| Compound | Symmetry | Case | Method | Remark | Result |
|---|---|---|---|---|---|
| P4Ru | P2_12_12_1 | temperature: 300 | Boltzmann equation in PET-MAD, on a structure that the potential relaxed and DFT didn't | - | mean lattice thermal conductivity at 300 K by the Boltzmann equation in a learned potential 15.88 W/(m K); mean lattice thermal conductivity with one isotope of each element at 300 K by the Boltzmann equation in a learned potential 16.36 W/(m K); mean width of the phonons, as a share of their frequency, at 300 K by the Boltzmann equation in a learned potential 0.52 %; share of the lattice thermal conductivity that is tunnelling between modes at 300 K by the Boltzmann equation in a learned potential 3.78 %; share of the heat-carrying phonons' scattering that is by four-phonon collisions at 300 K by the Boltzmann equation in a learned potential 3.2 %; free path beyond which half of the heat is carried at 300 K by the Boltzmann equation in a learned potential 95.2 nm |
| Ge2VO6 | P42/mnm | temperature: 300 | Boltzmann equation in PET-OMat, on a structure that the potential relaxed and DFT didn't | - | mean lattice thermal conductivity at 300 K by the Boltzmann equation in a learned potential 21.43 W/(m K); lattice thermal conductivity in its best direction at 300 K by the Boltzmann equation in a learned potential 24.35 W/(m K); lattice thermal conductivity in its worst direction at 300 K by the Boltzmann equation in a learned potential 19.98 W/(m K); ratio of the best direction's lattice thermal conductivity to the worst's at 300 K by the Boltzmann equation in a learned potential 1.22; mean lattice thermal conductivity with one isotope of each element at 300 K by the Boltzmann equation in a learned potential 22.07 W/(m K); mean width of the phonons, as a share of their frequency, at 300 K by the Boltzmann equation in a learned potential 1.27 % |
| Na2NiO4Pb | C2/c | temperature: 300 | Boltzmann equation in PET-OMat, on a structure that the potential relaxed and DFT didn't | - | mean lattice thermal conductivity at 300 K by the Boltzmann equation in a learned potential 3.05 W/(m K); lattice thermal conductivity in its best direction at 300 K by the Boltzmann equation in a learned potential 3.28 W/(m K); lattice thermal conductivity in its worst direction at 300 K by the Boltzmann equation in a learned potential 2.90 W/(m K); ratio of the best direction's lattice thermal conductivity to the worst's at 300 K by the Boltzmann equation in a learned potential 1.13; mean lattice thermal conductivity with one isotope of each element at 300 K by the Boltzmann equation in a learned potential 3.05 W/(m K); mean width of the phonons, as a share of their frequency, at 300 K by the Boltzmann equation in a learned potential 2.84 % |
| CaHfN6W2 | C2/c | temperature: 300 | Boltzmann equation in PET-MAD, on a structure that the potential relaxed and DFT didn't | - | mean lattice thermal conductivity at 300 K by the Boltzmann equation in a learned potential 4.28 W/(m K); lattice thermal conductivity in its best direction at 300 K by the Boltzmann equation in a learned potential 5.80 W/(m K); lattice thermal conductivity in its worst direction at 300 K by the Boltzmann equation in a learned potential 3.45 W/(m K); ratio of the best direction's lattice thermal conductivity to the worst's at 300 K by the Boltzmann equation in a learned potential 1.68; mean lattice thermal conductivity with one isotope of each element at 300 K by the Boltzmann equation in a learned potential 4.29 W/(m K); mean width of the phonons, as a share of their frequency, at 300 K by the Boltzmann equation in a learned potential 2.12 % |
| As4Cs4SiTi | I222 | temperature: 300 | Boltzmann equation in PET-OMat, on a structure that the potential relaxed and DFT didn't | - | mean lattice thermal conductivity at 300 K by the Boltzmann equation in a learned potential 0.64 W/(m K); lattice thermal conductivity in its best direction at 300 K by the Boltzmann equation in a learned potential 1.33 W/(m K); lattice thermal conductivity in its worst direction at 300 K by the Boltzmann equation in a learned potential 0.25 W/(m K); ratio of the best direction's lattice thermal conductivity to the worst's at 300 K by the Boltzmann equation in a learned potential 5.28; mean lattice thermal conductivity with one isotope of each element at 300 K by the Boltzmann equation in a learned potential 0.64 W/(m K); mean width of the phonons, as a share of their frequency, at 300 K by the Boltzmann equation in a learned potential 3.87 % |
| Al2O8P2S4Se2W3 | P321 | temperature: 300 | Boltzmann equation in PET-MAD, on a structure that the potential relaxed and DFT didn't | - | mean lattice thermal conductivity at 300 K by the Boltzmann equation in a learned potential 24.37 W/(m K); mean lattice thermal conductivity with one isotope of each element at 300 K by the Boltzmann equation in a learned potential 25.21 W/(m K); mean width of the phonons, as a share of their frequency, at 300 K by the Boltzmann equation in a learned potential 1.38 %; share of the lattice thermal conductivity that is tunnelling between modes at 300 K by the Boltzmann equation in a learned potential 1.43 %; share of the heat-carrying phonons' scattering that is by four-phonon collisions at 300 K by the Boltzmann equation in a learned potential 6.5 %; free path beyond which half of the heat is carried at 300 K by the Boltzmann equation in a learned potential 166.3 nm |
| CaO4Pd3 | Pm-3n | temperature: 300 | Boltzmann equation in PET-MAD, on a structure that the potential relaxed and DFT didn't | - | mean lattice thermal conductivity at 300 K by the Boltzmann equation in a learned potential 11.14 W/(m K); lattice thermal conductivity in its best direction at 300 K by the Boltzmann equation in a learned potential 11.14 W/(m K); lattice thermal conductivity in its worst direction at 300 K by the Boltzmann equation in a learned potential 11.14 W/(m K); ratio of the best direction's lattice thermal conductivity to the worst's at 300 K by the Boltzmann equation in a learned potential 1.00; mean lattice thermal conductivity with one isotope of each element at 300 K by the Boltzmann equation in a learned potential 11.64 W/(m K); mean width of the phonons, as a share of their frequency, at 300 K by the Boltzmann equation in a learned potential 1.60 % |
| CuO3Ti | P-1 | temperature: 300 | Boltzmann equation in PET-OMat, on a structure that the potential relaxed and DFT didn't | - | mean lattice thermal conductivity at 300 K by the Boltzmann equation in a learned potential 8.44 W/(m K); mean lattice thermal conductivity with one isotope of each element at 300 K by the Boltzmann equation in a learned potential 8.48 W/(m K); mean width of the phonons, as a share of their frequency, at 300 K by the Boltzmann equation in a learned potential 3.23 %; share of the lattice thermal conductivity that is tunnelling between modes at 300 K by the Boltzmann equation in a learned potential 5.90 %; share of the heat-carrying phonons' scattering that is by four-phonon collisions at 300 K by the Boltzmann equation in a learned potential 5.6 %; free path beyond which half of the heat is carried at 300 K by the Boltzmann equation in a learned potential 47.4 nm |
| AlAsSeZn | R3m | temperature: 300, grain: 20 | Boltzmann equation in PET-MAD, on a structure that the potential relaxed and DFT didn't | - | mean lattice thermal conductivity at 300 K by the Boltzmann equation in a learned potential 19.05 W/(m K); lattice thermal conductivity in its best direction at 300 K by the Boltzmann equation in a learned potential 20.04 W/(m K); lattice thermal conductivity in its worst direction at 300 K by the Boltzmann equation in a learned potential 17.06 W/(m K); ratio of the best direction's lattice thermal conductivity to the worst's at 300 K by the Boltzmann equation in a learned potential 1.18; mean lattice thermal conductivity with one isotope of each element at 300 K by the Boltzmann equation in a learned potential 19.81 W/(m K); mean width of the phonons, as a share of their frequency, at 300 K by the Boltzmann equation in a learned potential 0.69 % |
| BeS2Zn | R3m | temperature: 300 | Boltzmann equation in PET-MAD, on a structure that the potential relaxed and DFT didn't | - | mean lattice thermal conductivity at 300 K by the Boltzmann equation in a learned potential 28.93 W/(m K); lattice thermal conductivity in its best direction at 300 K by the Boltzmann equation in a learned potential 30.66 W/(m K); lattice thermal conductivity in its worst direction at 300 K by the Boltzmann equation in a learned potential 25.47 W/(m K); ratio of the best direction's lattice thermal conductivity to the worst's at 300 K by the Boltzmann equation in a learned potential 1.20; mean lattice thermal conductivity with one isotope of each element at 300 K by the Boltzmann equation in a learned potential 31.20 W/(m K); mean width of the phonons, as a share of their frequency, at 300 K by the Boltzmann equation in a learned potential 0.70 % |
| CeLaN3Sr | P3m1 | temperature: 300 | Boltzmann equation in PET-OMat, on a structure that the potential relaxed and DFT didn't | - | mean lattice thermal conductivity at 300 K by the Boltzmann equation in a learned potential 4.00 W/(m K); lattice thermal conductivity in its best direction at 300 K by the Boltzmann equation in a learned potential 4.62 W/(m K); lattice thermal conductivity in its worst direction at 300 K by the Boltzmann equation in a learned potential 2.78 W/(m K); ratio of the best direction's lattice thermal conductivity to the worst's at 300 K by the Boltzmann equation in a learned potential 1.66; mean lattice thermal conductivity with one isotope of each element at 300 K by the Boltzmann equation in a learned potential 4.01 W/(m K); mean width of the phonons, as a share of their frequency, at 300 K by the Boltzmann equation in a learned potential 4.50 % |
| FeCrO3 | R3c | temperature: 300 | Boltzmann equation in PET-OMat, on a structure that the potential relaxed and DFT didn't | without scattering by spins | mean lattice thermal conductivity at 300 K by the Boltzmann equation in a learned potential 19.84 W/(m K); lattice thermal conductivity in its best direction at 300 K by the Boltzmann equation in a learned potential 20.95 W/(m K); lattice thermal conductivity in its worst direction at 300 K by the Boltzmann equation in a learned potential 19.28 W/(m K); ratio of the best direction's lattice thermal conductivity to the worst's at 300 K by the Boltzmann equation in a learned potential 1.09; mean lattice thermal conductivity with one isotope of each element at 300 K by the Boltzmann equation in a learned potential 19.95 W/(m K); lattice thermal conductivity along a at 300 K by the Boltzmann equation in a learned potential 19.28 W/(m K) |